Computed values

Sc3Pt7Si4 (space group C2/m) was studied in r2SCAN, where its resistivity–mean free path product along the worst axis equals 35.5 ×10⁻¹⁶ Ω m².